## the reaction cyclo[CCH(O)CH2CH2CCHCH2CH2]* → cyclo[CCH(O)CH2CH2CCHCH2CH]* + H* on Ir(111)
rev-vdW-DF2 results
remark: this method missed its lab check
energy barrier for the surface reaction from the adsorbed initial state: 0.16 eV

## the reaction CH3CH(CH3)O* → CH3C(CH3)O* + H* on N/Ti-terminated TiN(100)
rev-vdW-DF2 results
remark: this method missed its lab check
energy barrier for the surface reaction from the adsorbed initial state: 1.33 eV

## elementary step cyclo[CH(SiH$_{3}$)CHCHCHCH]* → cyclo[CH(SiH$_{2}$)CHCHCHCH]* + H* over Si-terminated IrSi(011) (lattice parameters b < a < c)
RPBE//rev-vdW-DF2 results
remark: it probably has a faster way to split; DFT didn't follow the whole path
energy barrier for the surface reaction from the adsorbed initial state: 0.94 eV
transition-state energy referenced to the vapour-phase reactant: 0.50 eV

## the reaction CHCCCCH* → CHCCC* + CH* on Mo(110)
rev-vdW-DF2 results
remark: this method missed its lab check
energy barrier for the surface reaction from the adsorbed initial state: 0.53 eV